Calculated properties

Task: estimate the DFT-r2SCAN result for a neutral missing Pd atom (v(Pd)) (site 2 of 4) in Nb2Pd9Sb (niobium palladium antimonide) [P4/mmm] (calculated in a cell of 24 atoms).
Answer: average outward relaxation of the first-neighbor shell around the defect -0.039 Å and largest host-atom relaxation distance 0.074 Å

Q: What does DFT-r2SCAN give for a neutral Ca-on-Pt antisite (next to 6 Ca and 3 Ge) in CaPtGe [P31m] (27-atom cell)?
A: The average outward relaxation of the first-neighbor shell around the defect is 0.239 Å and the largest host-atom relaxation distance is 0.453 Å.

Task: estimate the DFT-r2SCAN result for a neutral Ir vacancy in Hf2IrAl3 [R-3m] (24-atom cell).
Answer: average outward relaxation of the first-neighbor shell around the defect -0.054 Å and largest host-atom relaxation distance 0.073 Å

Task: estimate the DFT-r2SCAN result for neutral antisite S on the Re sublattice in ReMoS2Te2 [Imm2] (supercell size: 24 atoms).
Answer: average outward relaxation of the first-neighbor shell around the defect -0.134 Å and largest host-atom relaxation distance 0.289 Å

Q: What does DFT-r2SCAN give for a neutral missing Se atom (v(Se)) (next to 2 Ba, 1 Ca and 3 Sr) in BaSr2CaSe4 (barium strontium calcium selenide) [P2/m] (calculated in a cell of 32 atoms)?
A: The average outward relaxation of the first-neighbor shell around the defect is -0.023 Å and the largest host-atom relaxation distance is 0.092 Å.

Task: estimate the DFT-PBEsol result for neutral antisite Br on the As sublattice in Zn3AsBr2I [Pm] (supercell size: 28 atoms).
Answer: average outward relaxation of the first-neighbor shell around the defect 0.430 Å and largest host-atom relaxation distance 0.911 Å

Task: estimate the DFT-r2SCAN result for a neutral Al vacancy (site 4 of 5) in GaAl5P2As4 [P3m1] (48-atom cell).
Answer: average outward relaxation of the first-neighbor shell around the defect 0.037 Å and largest host-atom relaxation distance 0.066 Å

Q: What does DFT-r2SCAN give for a neutral Cu-on-Ag antisite (Cu(Ag)) in NiAgCu5 intermetallic [I4mm] (calculated in a cell of 35 atoms)?
A: The average outward relaxation of the first-neighbor shell around the defect is -0.056 Å and the largest host-atom relaxation distance is 0.080 Å.